Li2TcO3F3 (P31m, #157) by r2SCAN → magnetic moment per atom 0.00 μ_B/atom
Al4IrF15 (R-3c, #167) by HSE06 → calculated band gap Eg 4.86 eV